Calculated properties

Crystal, Symmetry, System, Theory, Remark, Result
gas-phase dissociative ionization e⁻ + AlMe2(OtBu) → AlMe2⁺ + OtBu + 2 e⁻, -, -, CCSD(T)//ωB97X-D3(BJ), not checked against measurements, thermochemical threshold energy at 0 K 11.36 eV
polar Pca2₁ phase of Hf0.5Zr0.5O2 with 6.25 cat.% Sn, -, "ε = +2% (biaxial), (111) film, Hf15Zr15Sn2O64 SQS supercell, uniform P reversal, oxygen moving across the cation planes via a Pbcm structure", HSE06 on r2SCAN+rVV10 geometries, -, computed band gap (at the transition state) 5.19 eV
clean Si(001)-2×1 terminated by a monolayer of Ge, -, "neutral S atom on Si's site, cell cross-section 2.36 nm² parallel to the surface", rev-vdW-DF2//r2SCAN+rVV10, r2SCAN+rVV10 missed its lab check; may include the trapping of the dopant's carrier, segregation energy from the ninth atomic layer to the second atomic layer (negative if favourable) -1.49 eV; segregation energy from the ninth atomic layer to the third atomic layer (between the dimer rows) (negative if favourable) -0.28 eV; segregation energy from the ninth atomic layer to the third atomic layer (under a dimer row) (negative if favourable) -0.92 eV; segregation energy from the ninth atomic layer to the fourth atomic layer (between the dimer rows) (negative if favourable) -0.23 eV
monoclinic (P21/c) HfO2 with S on 1.56% of the anion sites, -, "stress-free, Hf32O63S cell", r²SCAN, not checked against measurements, energy relative to the polar Pca21 phase -61.4 meV per formula unit
dissociation of adsorbed HCOOH into adsorbed COOH and H on (CH3)3CN-precovered Mo(110) (1.7 (CH3)3CN per nm²), -, 1.75 nm² of surface per periodic cell, r2SCAN+rVV10//rev-vdW-DF2, the same calculation in rev-vdW-DF2 missed its lab check on clean surfaces' barriers; any barrier to entering the layer is left out, energy of the transition state relative to the gas-phase reactant -1.64 eV
uncoated W2N(001) in the tetragonal β-Mo2N structure type, -, "ordered monolayer of the amine C12H27N (R-NH2 → RNH2*, R = dodecyl)", rev-vdW-DF2, this kind of calculation missed its lab check, packing density with the lowest energy per molecule (out of 3.64 and 5.46) 3.64 molecules/nm²
gaseous W(SiHClF)F5, -, -, ωB97X-D3(BJ), -, dipole moment 1.37 D
"fluorinated α-Al2O3(0001), with 10.2 F per nm²", -, "ligand transfer F* + AlCl2(CH3) → Cl* + AlFCl(CH3), which hands Cl to a top Al atom (originally bonded to 2 O and 2 F), 1.37 nm² cell", ωB97M-V//r2SCAN+rVV10, not checked against measurements; the starting site has a lower form, "adsorption energy before reaction (negative if bound) -1.65 eV; reaction energy (from the separated reactants to the separated products) -0.07 eV; reaction energy (from the separated reactants to the adsorbed products, before desorption) -1.40 eV; desorption energy of the gaseous product 1.33 eV"
diamond cubic Si, Fd-3m, "Al on Si's site next to Au on Si's site, charge 0, spin 1, about C3v symmetry, nucleus: Au with 3 Si at 2.42 Å and 1 Al at 2.56 Å, part of the defect and with the most spin", HSE06, "transition-metal guests' couplings missed their lab check; the ground state is unsure; the orbital term is left out, and may be large", principal ¹⁹⁷Au hyperfine value (smallest in size) -36.0 MHz; principal ¹⁹⁷Au hyperfine value (middle in size) -36.0 MHz; principal ¹⁹⁷Au hyperfine value (largest in size) -67.2 MHz; core-polarization part of the isotropic ¹⁹⁷Au hyperfine coupling -2.56 MHz
reaction of S(O)2(OH)(OOH) with GeH(SiH3)3 in water to give H2SO4 and GeH(SiH3)2(OSiH3), -, "undissociated species, c = 1 mol/L, pure H2O as implicit solvent only", LC-ωPBE-D3(BJ)/SMD//B3LYP-D4, checked against only a few measurements, Gibbs energy of reaction at 25 °C -429.3 kJ/mol
polar Pca2₁ phase of Hf0.5Zr0.5O2 with 6.25 cat.% Ca and 12.5 cat.% Ta, -, "no applied stress, one quasirandom Hf13Zr13Ta4Ca2O64 supercell, single-domain homogeneous reversal by way of the T phase (P4_2/nmc)", r2SCAN+rVV10, the tetragonal structure is distorted, volume per cation site (at the transition state) 33.72 Å³; computed band gap (at the transition state) 4.18 eV
polar Pca2₁ phase of Hf0.5Zr0.5O2 with 9.38 cat.% Y and 9.38 cat.% V, -, "σ = 0, single SQS configuration, Hf13Zr13Y3V3O64", HSE06, not checked against measurements; the polar phase is strongly distorted, computed band gap (counting any defect levels) 3.78 eV
a Ge vacancy near the interface of HfO2/SiO2 on Si0.75Ge0.25(001) strained to Si, -, "7.3 Å into the Si0.75Ge0.25 from interface 4, the lower (001) face of Si0.75Ge0.25 against SiO2, at a site bonded to 1 Ge + 3 Si", r²SCAN, one site in one model; the defect moves or rebonds away from this site; not converged with the cell's size; the same calculation in HSE06 missed its lab check, effective correlation energy U (charge -1) 0.25 eV
"Ge(100)-(2×1), with one OH and one H on each dimer, and every OH on the same side of the row", -, "reaction O-H* + SiCl4 → O-SiCl3* + HCl (first ligand exchange), 1.28 nm² cell", RPBE//r2SCAN+rVV10, not checked against measurements, "adsorption energy before reaction (negative if bound) 0.85 eV; reaction energy (from the separated reactants to the separated products) 0.22 eV; reaction energy (from the separated reactants to the adsorbed products, before desorption) 0.33 eV; desorption energy of the gaseous product -0.11 eV"
a-InZnO (In:Zn = 2:1), -, "O atom (bonded to 2 In and 1 Zn; to 2 In and 2 Zn without the defect; 2.95 Å from the defect) at an O vacancy holding two H (charge +2; as one H on metal and a hydroxyl; the missing O was bonded to 3 In and 1 Zn; nearest metals In at 2.1 Å, In at 2.1 Å, In at 2.6 Å, Zn at 2.9 Å and In at 3.2 Å)", r²SCAN, such values missed their lab check; a learned potential made the glass, quadrupole coupling C_Q of ¹⁷O 5.69 MHz; field-gradient asymmetry η 0.79
SiH2Cl2(a) → SiH2Cl(a) + Cl(a) on Si-terminated NbSi2(10-12) predosed to a coverage of 6.5 Br atoms/nm², -, 1.53 nm² of surface per periodic cell, rev-vdW-DF2, "this method missed its lab check on clean surfaces' barriers; the surface itself rearranges; the layer rearranges into a higher form than its reference, and a lower one may exist; only an estimate, as no saddle converged; it binds differently on the clean surface", "energy of the transition state less that on the clean surface, both relative to the gas 1.53 eV"
gas-phase oxidative addition Ru(cod)(CO)2 + H2O → RuH(cod)(OH)(CO)2, -, "cod: 1,5-cyclooctadiene", ωB97X-D3(BJ), -, "O-H distance (broken bond, in the product) 2.50 Å; O-H Mayer bond order (broken bond, in the product) 0.00; Ru-O distance (new bond in the product) 2.09 Å; Ru-O Mayer bond order (new bond in the product) 0.73; Ru-H distance (new bond in the product) 1.58 Å; Ru-H Mayer bond order (new bond in the product) 0.89"
a-GaZnO (Ga:Zn = 1:5), -, "Ga atom (with a share of the trapped electrons; neighbours O at 1.87, 1.88 and 1.94 Å; nearest metal Zn at 2.44 Å; 1.55 Å from the defect) at an O vacancy (charge 0; the missing O was bonded to 1 Ga and 3 Zn; nearest metals Ga at 1.5 Å, Zn at 1.6 Å, Zn at 2.7 Å, Zn at 2.8 Å and Zn at 3.1 Å)", LAK ΔSCF on r2SCAN geometries, not checked against measurements; a learned potential made the glass, core-level Ga 2p binding-energy shift (relative to its element's mean in the defect-free film) -0.85 eV
baddeleyite-type HfO2, -, "complex of a N dopant on an O site and a Ta dopant on a Hf site, global-minimum configuration found for each charge state", r²SCAN, not checked against measurements, lowest principal value of the elastic dipole (positive if it expands the crystal) (charge 0) -5.1 eV; middle principal value of the elastic dipole (positive if it expands the crystal) (charge 0) -2.6 eV; highest principal value of the elastic dipole (positive if it expands the crystal) (charge 0) -1.4 eV
"rearranged form of bare C54-TiSi2(001), after adsorbing 3.8 F per nm²", -, simulation cell with a 1.57 nm² cross-section parallel to the surface, r2SCAN+rVV10, "a rebuilt layer, which a real surface needn't reach", work function 5.51 eV; change in work function from the unmodified surface 1.00 eV
Hf2Si2O5N2 (amorphous), -, "reaction Si-N + H2 → Si-H + H-N of one molecule with one Si-N bond, for a single 1.78 Å bond selected for a low-lying final state, target Si attached to 3 O and 1 N, leaving N 3-fold coordinated by Si at 116° and 120° to the bond", PBE0-D3(BJ) on r2SCAN+rVV10 geometries, a learned potential made the glass, "computed gap of the cell at Γ (before the molecule comes) 4.96 eV; computed gap of the cell at Γ (with the molecule beside it, before it reacts) 4.98 eV; computed gap of the cell at Γ (at the transition state) 5.00 eV; computed gap of the cell at Γ (in the product) 4.94 eV"
amorphous In-Ga-Zn oxide (In:Ga:Zn = 2:1:3), -, "In atom (bonded to 5 O; 3.92 Å from the defect) at interstitial H (charge +1; as a hydroxyl; nearest metals Zn at 2.4 Å, Ga at 2.4 Å, In at 2.4 Å, Zn at 2.6 Å and In at 2.7 Å)", r²SCAN, "not checked against measurements; a learned potential made the glass; includes a lasting rearrangement of the glass; without the cell's charged background, about 0.2 eV higher per unit of positive charge; with the core hole its sign may differ", initial-state In 1s binding-energy shift (relative to its element's mean in the defect-free film) 0.01 eV; initial-state In 1s binding-energy shift (relative to the same atom without the defect) -0.17 eV
rearranged form of bare β-Si3N4(0001), -, "one impact of a neutral 25 eV N atom, incident along the normal, aimed at a point 0.1 Å from the highest Si atom, on a line that passes 0.10 Å from Si 0.6 Å below the top and 1.66 Å from N at the top, slab at 0 K", r2SCAN molecular dynamics, "one trajectory, not a mean", "greatest depth of the N (below the host's highest atom, negative above it) -0.41 Å; closest approach of the projectile to any N atom 1.75 Å; closest approach of the projectile to any Si atom 1.12 Å; greatest recoil energy of any of the slab's Si atoms 16.57 eV; greatest recoil energy of any of the slab's N atoms 6.18 eV"
"one Xe atom on free-standing graphene with a 16-atom hole (four rings, fused as in pyrene) whose 10 rim atoms are replaced by O", -, -, r2SCAN+rVV10, r2SCAN+rVV10 missed its lab check on the few such cases measured, "adsorption energy (in its physisorption well, negative if bound) -0.145 eV"
reaction Ru(chd)(CO)3* → Ru(chd)(CO)2* + CO* on Al-terminated RuAl(100) precovered with 14.9 Al per nm², -, "1.61 nm² cell, chd: 1,3-cyclohexadiene", RPBE//rev-vdW-DF2, the saddle has no imaginary mode on a rigid slab; the layer is metastable, energy of the transition state relative to the gas-phase reactant 1.27 eV
orthorhombic IrSi, No. 62, "Cu interstitial migration, lattice parameters b < a < c", r²SCAN, -, Bader charge of Cu (in the lowest state) -0.25 e; magnetic moment of Cu (in the lowest state) 0 μB; relaxation volume (in the lowest state) 11.5 Å³; shortest Cu-Si distance (in the lowest state) 2.20 Å; shortest Cu-Ir distance (in the lowest state) 2.52 Å
amorphous In-Ga-Zn-O (In:Ga:Zn = 1:1:4), -, "O atom (bonded to 1 Ga and 2 Zn at 1.81 to 1.91 Å), melt-quench model no. 6, without defects", LAK on r2SCAN geometries, such values missed their lab check; a learned potential made the glass, quadrupole coupling C_Q of ¹⁷O 4.53 MHz
cubic diamond (C), -, "substitutional Cl, net spin moment: 2 μB for charge +1, 3 μB for charge 0", r²SCAN, the spin is unsure; such values missed their lab check, "relaxation energy (charge +1, from the geometry of charge 0) 0.62 eV; Huang Rhys factor (charge +1, from the geometry of charge 0) 9.9; effective phonon energy (charge +1, along the +1/0 configuration coordinate) 63 meV; relaxation energy (charge 0, from the geometry of charge +1) 0.78 eV; Huang Rhys factor (charge 0, from the geometry of charge +1) 12; effective phonon energy (charge 0, along the +1/0 configuration coordinate) 65 meV"
amorphous In-Ga-Zn-O (In:Ga:Zn = 4:1:1), -, "In atom (bonded to 5 O; 2.58 Å from the defect) at interstitial H (charge -1; as a hydroxyl; nearest metals In at 2.4 Å, Ga at 2.5 Å, In at 2.5 Å, In at 2.6 Å and Zn at 2.7 Å)", LAK on r2SCAN geometries, "such values missed their lab check, which had only other elements; a learned potential made the glass; it may ionize in a larger cell; metals trap two of the electrons, and in HSE06 such forms are almost never as stable as charge +1; includes a lasting rearrangement of the glass", quadrupole coupling C_Q of ¹¹⁵In -184 MHz
hydrogenated amorphous silicon carbon nitride (SiCN:H) with 21 at.% H (model composition Si46N32C26H28), -, "reaction Si-N + H2 → Si-H + H-N of one molecule with one Si-N bond, at one 1.74 Å bond picked as typical, with the attacked Si bonded to 2 N and 2 C, and the leaving N to 3 Si at angles of 90° and 129° to the bond, with the molecule beside it, before it reacts", r2SCAN+rVV10, the glass is a bond-switching model, distance from the attacked Si to the leaving N 1.76 Å; distance from the attacked Si to the molecule's attacking H 2.61 Å; distance from the molecule's attacking H to the transferred H 0.73 Å; distance from the leaving N to the transferred H 2.15 Å
the gas-phase protolysis SiHI2CH3 + HI → SiHI3 + CH4, -, -, ωB97X-D3(BJ), -, "activation entropy at 298 K and 1 bar (from separated reactants, singlet path) -149.2 J/(mol K); zero-point contribution to the activation enthalpy (from separated reactants, singlet path) 5.5 kJ/mol"
monoclinic ZrO2, -, "complex of a Cl dopant on an O site and a La dopant on a Zr site, global-minimum configuration found for each charge state", r²SCAN, "the supercell may bias an open shell's anisotropy; unreliable, as a carrier is only weakly bound; not checked against measurements", "slope of the formation energy with tensile biaxial strain in the (001) plane (charge -1, Fermi level at the valence band top) -475 meV/%; slope of the formation energy with tensile strain under uniaxial stress along [100] (charge -1, Fermi level at the valence band top) -110 meV/%"